Ag2ScTi2S6 (P-31m) by r2SCAN → log moment slope with log volume 1.86, hydrostatic bulk modulus 66.6 GPa
Mn2PdPt (I4/mmm, tetragonal) by r2SCAN → log moment slope with log volume 0.43, hydrostatic bulk modulus 160 GPa
Ba3SrNi2 (C2/m) by r2SCAN+rVV10 → log moment slope with log volume -0.32, hydrostatic bulk modulus 11.9 GPa
Ba3AlO5 (I4/mcm, tetragonal) by r2SCAN → log moment slope with log volume 0.26, hydrostatic bulk modulus 77.5 GPa